First-principles data

formula & symmetry & case & method & remark & result \\
\hline
2H-AlCuO₂ & P6₃/mmc & Bi dopant on a Cu site, 1 in 8 & PET-OMat-S (machine-learned potential) & - & ΔE_sub 1.4 eV \\
In₂BPAs₂ & Imm2 & - & PBEsol & - & speed of sound (shear waves, polycrystal) 2.429 km/s; elastic-constant Debye temperature TD 290.1 K \\
MoW₄Nb (112̄0) & P3m1 & 9.0 Å film & r2SCAN+SOC & doubtful: it includes the strain energy of another functional's geometry & surface energy per unit area 3.3 J/m² \\
LaYGa2 & P4/mmm & - & SOGGA11 & - & electronic density of states near the Fermi level (within about 0.4 eV) 0.558 states/eV per atom \\
Ga₄RhIr₂Ba & R3̄m & Ni dopant on an Ir site, 1 in 8 & r2SCAN & - & electronic density of states near the Fermi level (within about 0.4 eV) 0.408 states/eV per atom \\
BiGa₂Sb & P4̄m2 & - & PBEsol & - & cell volume per atom 30 Å^3/atom \\
Ni₄Pt₂Co (110) & C2/m & 10.0 Å film & HSE06 & - & calculated E_gap 0.0 eV \\
TiMnF₆ & Fm3̄m & neutral Mn-site vacancy, 32-atom cell, from the pure elements & PBEsol & - & formation energy 4.5 eV \\